First-principles data

compound & symmetry & case & theory & lowest q = 0 optical phonon frequency ν$_{opt}$ (minus sign if imaginary) [cm^-1] \\
\hline
rhombohedral MgGeN$_{2}$ (magnesium germanium nitride) & #160 & biaxially strained by +1.6% in the (0001) plane, cell otherwise fixed & r²SCAN & 166.5 \\